Simulation summary

beta1-ZnNi, (110) surface, 5.7-Å-thick slab; r²SCAN; mean nearest-neighbour distance 2.440 Å; slab thickness d between the centres of the outermost atoms 3.957 Å; minimum nearest-neighbour distance 2.390 Å
orthorhombic BGaAlP3 [Imm2, orthorhombic], (010) surface, 7.2-Å-thick slab; GGA-PBEsol; mean nearest-neighbour distance 2.152 Å; slab thickness d between the centres of the outermost atoms 5.842 Å; minimum nearest-neighbour distance 1.925 Å